Simulation summary

ZrTi2NbN4 (space group P4mm) was studied in r²SCAN-L, where its density of states within about 0.4 eV of the Fermi energy equals 0.448 states/eV per atom.
Ra substituting for Ba in Ba2Nb5O9 (space group P4/mmm) (1 in 4) was studied in PBEsol, where its density of states within about 0.4 eV of the Fermi energy equals 0.201 states/eV per atom.
Within HISS, the point defect Zr(Ta) in TaW3 (space group P4/mmm) (1 out of 8) is found to have a density of states within about 0.4 eV of the Fermi energy of 0.346 states/eV per atom.
The point defect Ge(Al) in HfPdAgAl (space group F-43m) (1 out of 8) was studied in HSE06, where its density of states within about 0.4 eV of the Fermi energy equals 0.281 states/eV per atom.
Within HSE06, the point defect Pt(V) (12-fold site) in V5Se4 (space group I4/m) (1 out of 15) (remark: doubtful: a missing or small moment may come from starting with too little spin, or none) is found to have a density of states within about 0.4 eV of the Fermi energy of 0.439 states/eV per atom.
A neutral C interstitial in Ta5TiC5Si (space group Cm) (36-atom cell) was studied in HSE06, where its density of states within about 0.4 eV of the Fermi energy equals 0.271 states/eV per atom.
The point defect Al(Ga) in Sc3GaO (space group P63/mmc) (1 out of 6) was studied in OFR2, where its density of states within about 0.4 eV of the Fermi energy equals 0.794 states/eV per atom.
Y2CrFe3Co2C2 (space group Fmmm) was studied in PBEsol, where its density of states within about 0.4 eV of the Fermi energy equals 0.967 states/eV per atom, its spin polarization near EF equals -22.78 %, its G_VRH equals 86.75 GPa, its Young's modulus (Voigt–Reuss–Hill average) equals 222.6 GPa, its highest phonon frequency at q = 0 for the cell used in the calculation equals 630.2 1/cm and its maximum local spin moment equals 1.582 μ_B.
The point defect Pb(Cu) in Ba2AuCuAs2 (space group P-6m2) (1 out of 4) was studied in r2SCAN, where its density of states within about 0.4 eV of the Fermi energy equals 0.222 states/eV per atom.
Within r2SCAN, CsCl-type CaPd (space group Pm-3m) is found to have a density of states within about 0.4 eV of the Fermi energy of 0.344 states/eV per atom.
Within PBEsol, a neutral Ge vacancy in Ti3Ni3Ge2Si (space group P-62m) (27-atom cell) is found to have a density of states within about 0.4 eV of the Fermi energy of 0.848 states/eV per atom.
Within MS0, WAl12 (space group Im-3) (remark: doubtful) is found to have a density of states within about 0.4 eV of the Fermi energy of 0.297 states/eV per atom.
The point defect K(Sr) in LiSr2RuO6 (space group P21/c) (1 out of 8) was studied in r2SCAN, where its density of states within about 0.4 eV of the Fermi energy equals 0.350 states/eV per atom, its spin polarization near EF equals 57.52 %, its net spin magnetic moment per cell equals 2.914 μ_B and its maximum local spin moment equals 0.459 μ_B.
The point defect Cl(S) (4-fold site) in V3S4 (space group P63/m) (6.25% Cl-doped) was studied in OFR2, where its density of states within about 0.4 eV of the Fermi energy equals 0.493 states/eV per atom.
Within r2SCAN, the point defect V(Sc)[0] in Sc2FePt (space group Fm-3m) (calculated in a cell of 32 atoms) is found to have a density of states within about 0.4 eV of the Fermi energy of 0.485 states/eV per atom.
Within HSE06, La4GeP2Se (space group P2/m) is found to have a density of states within about 0.4 eV of the Fermi energy of 0.185 states/eV per atom.
Within r2SCAN, the point defect Fe(Au) in AuAl (space group Pnma) (6.25% Fe-doped) is found to have a density of states within about 0.4 eV of the Fermi energy of 0.237 states/eV per atom, a spin polarization near EF of -7.72 % and a maximum local spin moment of 2.080 μ_B.
Ag5Pb2O6 (space group P-31m) was studied in LDA, where its density of states within about 0.4 eV of the Fermi energy equals 0.117 states/eV per atom.
Within r²SCAN+SOC, W3Mo13 (space group Amm2) is found to have a density of states within about 0.4 eV of the Fermi energy of 0.582 states/eV per atom.
A neutral Ga vacancy (10-fold site) in CaNi4Ga8 (space group C2/m) (26-atom cell) was studied in HSE06, where its density of states within about 0.4 eV of the Fermi energy equals 0.306 states/eV per atom.
Ag substituting for Fe (site 3 of 4) in Fe9CoPt2 (space group P4/mmm) (1 in 18) was studied in PBEsol, where its density of states within about 0.4 eV of the Fermi energy equals 0.809 states/eV per atom, its spin polarization near EF equals -37.37 %, its net spin magnetic moment per cell equals 50.29 μ_B and its maximum local spin moment equals 2.908 μ_B.
Within PBEsol, Cu2AsO4 (space group I41/amd) is found to have a density of states within about 0.4 eV of the Fermi energy of 0.336 states/eV per atom, a spin polarization near EF of -64.02 % and a maximum local spin moment of 0.356 μ_B.
Within PBEsol, Na substituting for Zr (site 1 of 2) in Hf2Zr2NbN5 (space group C2) (1 in 6) is found to have a density of states within about 0.4 eV of the Fermi energy of 0.292 states/eV per atom.
Within LDA, the point defect Ga(In) in damiaoite (PtIn2) (1 out of 16) is found to have a density of states within about 0.4 eV of the Fermi energy of 0.425 states/eV per atom.